First-principles data

Within r2SCAN+D3(BJ), HfTaTeSSe2 in C2/m is found to have a computed band gap of 0.00 eV. A freestanding sheet of WMo2ReS8 (uniaxially strained by +1% along a shortest lattice vector) was studied in r2SCAN+rVV10, where its work function equals 4.27 eV. TaV2Si6 in C222 ((001) in-plane biaxial strain of -1.5%) was studied in GGA-PBEsol, where its volume equals 12.8 Å³ per atom. PuGe in Pnma was studied in MACE-MPA-0 (machine-learned potential) (remark: doubtful: it relaxed to a cell whose proportions differ from the given one's by over 8%), where its bulk modulus equals 73 GPa. SeBr3 in Cm (at 1 GPa) was studied in HSE06+D3, where its computed band gap equals 2.32 eV. Co2MgSi in Fm-3m was studied in GGA-PBEsol, where its elastic constant C44 equals 112.0 GPa, its Poisson's ratio (Hill average) equals 0.276, its longitudinal speed of sound in a polycrystal equals 7.045 km/s, its transverse speed of sound in a polycrystal equals 3.921 km/s and its elastic Debye temperature equals 580.8 K. Within r2SCAN+rVV10, CsTiS2 in R3m is found to have a spin polarisation near the Fermi level of 91.40 % and a largest spin moment on one atom of 0.831 μB. Within mBEEF, RbKCdO2 in I4mm ((001) in-plane biaxial strain of -1.5%) is found to have a computed smallest direct gap of 2.147 eV.